Simulation summary

compound, symmetry, case, functional, remark, highest-frequency Γ mode without LO–TO splitting [cm-1]
HfMoCo2Si4, Pmmm, -, PBEsol, without LO-TO splitting, 409
BaSrCdLaTe4, P2/m, -, PET-OMat-S (machine-learned potential), without LO-TO splitting, 131
TiFe4In, F-43m, -, LDA, doubtful; without LO-TO splitting, 377
LiSeAsS, Cm, -, GAM, without LO-TO splitting, 431
Mg4ZnS5, R3m, -, PET-OMAD-S (machine-learned potential), without LO-TO splitting, 410
Na2CuSbS4, I-42m, -, PET-MAD-S 1.6 (machine-learned potential), without LO-TO splitting, 353
Tl2Sc2Bi2S, I4/mmm, -, rVV10, without LO-TO splitting, 413
LiTiCoSn, F-43m, -, HSE06, without LO-TO splitting, 472
Ti2VReS8, Imm2, -, rVV10, without LO-TO splitting, 423
C9H7As3, P-1, -, rVV10, without LO-TO splitting, 3117
Ti6NiAl, Pm-3, -, PBEsol, without LO-TO splitting, 323
C6Cl2N2S4, P21/c, at p = 2 GPa, rVV10, without LO-TO splitting, 1526